At the r2SCAN+U level, TlMgUCl6 (P-31c, no. 163) shows a width of the fully spin-polarized energy window below the VBM of 2.40 eV and a conduction band edge splitting ΔE_c between spin channels of 0.28 eV.

According to r2SCAN+U, MoP3O9 (Cc, no. 9) has a width of the fully spin-polarized energy window below the VBM of 1.88 eV and a conduction band edge splitting ΔE_c between spin channels of 0.01 eV.

According to r2SCAN+U, Li3Cr2(PO4)2F2 (P-1, no. 2) has a width of the fully spin-polarized energy window below the VBM of 3.00 eV and a conduction band edge splitting ΔE_c between spin channels of 0.78 eV.

At the r2SCAN+U level, V3O4F2 (Pc, no. 7) shows a width of the fully spin-polarized energy window below the VBM of 2.17 eV and a conduction band edge splitting ΔE_c between spin channels of 1.28 eV.

According to r2SCAN+rVV10, Np2H2I3Cl (P3m1, no. 156) has a width of the fully spin-polarized energy window below the VBM of 1.61 eV and a conduction band edge splitting ΔE_c between spin channels of 0.66 eV.

According to r2SCAN+rVV10, C26H24CoN2O12 (P-1) has a width of the fully spin-polarized energy window below the VBM of 0.34 eV and a conduction band edge splitting ΔE_c between spin channels of 0.11 eV.

At the r2SCAN level, Rb6RuF12 (R-3, no. 148) shows a width of the fully spin-polarized energy window below the VBM of 0.44 eV and a conduction band edge splitting ΔE_c between spin channels of 3.19 eV.

According to r2SCAN+rVV10, C8H12FeKN8 (C2/c, no. 15) has a width of the fully spin-polarized energy window below the VBM of 0.59 eV and a conduction band edge splitting ΔE_c between spin channels of 3.23 eV.

At the r2SCAN+U level, Na3Tl3PuI8 (R-3m, no. 166) shows a width of the fully spin-polarized energy window below the VBM of 2.66 eV and a conduction band edge splitting ΔE_c between spin channels of 0.03 eV.

According to r2SCAN+U, LiZn2Mn3O8 (C2/m, no. 12) has a width of the fully spin-polarized energy window below the VBM of 1.20 eV and a conduction band edge splitting ΔE_c between spin channels of 0.86 eV.

According to r2SCAN+U, K4Mg3MnF12 (Im-3m, no. 229) has a width of the fully spin-polarized energy window below the VBM of 2.81 eV and a conduction band edge splitting ΔE_c between spin channels of 0.27 eV.

At the r2SCAN level, Na2Cr2US6 (C2/m, no. 12) shows a width of the fully spin-polarized energy window below the VBM of 1.37 eV and a conduction band edge splitting ΔE_c between spin channels of 0.89 eV.

According to r2SCAN, Cs3AgCa2F9 (C2/m) has a width of the fully spin-polarized energy window below the VBM of 0.37 eV and a conduction band edge splitting ΔE_c between spin channels of 4.77 eV.

At the r2SCAN+U level, Rb2Ni(SeO4)2·6H2O (P21/c) shows a width of the fully spin-polarized energy window below the VBM of 0.33 eV and a conduction band edge splitting ΔE_c between spin channels of 0.01 eV.

According to r2SCAN+rVV10, C20H18F4N2NiO6 (P-1, no. 2) has a width of the fully spin-polarized energy window below the VBM of 0.25 eV and a conduction band edge splitting ΔE_c between spin channels of 0.02 eV.

According to r2SCAN+rVV10, GdUH2I4 (P-6m2, no. 187) has a width of the fully spin-polarized energy window below the VBM of 2.21 eV and a conduction band edge splitting ΔE_c between spin channels of 0.14 eV.

At the r2SCAN+U level, FeAmTeO6 (P-31c, no. 163) shows a width of the fully spin-polarized energy window below the VBM of 1.37 eV and a conduction band edge splitting ΔE_c between spin channels of 1.60 eV.

At the r2SCAN+U level, Fe10OF19 (Amm2, no. 38) shows a width of the fully spin-polarized energy window below the VBM of 0.11 eV and a conduction band edge splitting ΔE_c between spin channels of 2.23 eV.

According to r2SCAN, KEuPO4 (Pnma, no. 62) has a width of the fully spin-polarized energy window below the VBM of 4.64 eV and a conduction band edge splitting ΔE_c between spin channels of 0.35 eV.

At the r2SCAN+U level, Cs3WCl2F6 (C2/m, no. 12) shows a width of the fully spin-polarized energy window below the VBM of 0.63 eV and a conduction band edge splitting ΔE_c between spin channels of 0.44 eV.

According to r2SCAN+U, NaUICl4 (C2/m, no. 12) has a width of the fully spin-polarized energy window below the VBM of 0.55 eV and a conduction band edge splitting ΔE_c between spin channels of 0.99 eV.

According to r2SCAN+U, Mg30NiMnO32 (P4/mmm) has a width of the fully spin-polarized energy window below the VBM of 1.45 eV and a conduction band edge splitting ΔE_c between spin channels of 0.77 eV.

According to r2SCAN+rVV10, Tl2U2Se5 (Cmce, no. 64) has a width of the fully spin-polarized energy window below the VBM of 0.15 eV and a conduction band edge splitting ΔE_c between spin channels of 0.77 eV.

According to r2SCAN+U, FeGa2SnO6 (P1, no. 1) has a width of the fully spin-polarized energy window below the VBM of 1.10 eV and a conduction band edge splitting ΔE_c between spin channels of 0.13 eV.

According to r2SCAN+rVV10, Fr2LiGdBr6 (Fm-3m) has a width of the fully spin-polarized energy window below the VBM of 0.00 eV and a conduction band edge splitting ΔE_c between spin channels of 0.93 eV.

At the r2SCAN+rVV10 level, Cu(IO3)2 (P2_1/m, no. 11) shows a width of the fully spin-polarized energy window below the VBM of 0.41 eV and a conduction band edge splitting ΔE_c between spin channels of 1.59 eV.

According to r2SCAN+rVV10, K2NbBr6 (P2_1/c, no. 14) has a width of the fully spin-polarized energy window below the VBM of 1.85 eV and a conduction band edge splitting ΔE_c between spin channels of 0.47 eV.

According to r2SCAN+U, CuMg2Nb2O8 (C2/c, no. 15) has a width of the fully spin-polarized energy window below the VBM of 0.18 eV and a conduction band edge splitting ΔE_c between spin channels of 1.88 eV.

At the r2SCAN+U level, LuMnO3 (P6_3cm, no. 185) shows a width of the fully spin-polarized energy window below the VBM of 0.47 eV and a conduction band edge splitting ΔE_c between spin channels of 0.61 eV.

According to r2SCAN+U, Ba2VO4 (Pnma) has a width of the fully spin-polarized energy window below the VBM of 3.16 eV and a conduction band edge splitting ΔE_c between spin channels of 0.59 eV.

At the r2SCAN+U level, La3Fe4CmO12 (Pm, no. 6) shows a width of the fully spin-polarized energy window below the VBM of 0.04 eV and a conduction band edge splitting ΔE_c between spin channels of 0.01 eV.

At the r2SCAN+rVV10 level, PuBr3F (P1, no. 1) shows a width of the fully spin-polarized energy window below the VBM of 0.14 eV and a conduction band edge splitting ΔE_c between spin channels of 1.20 eV.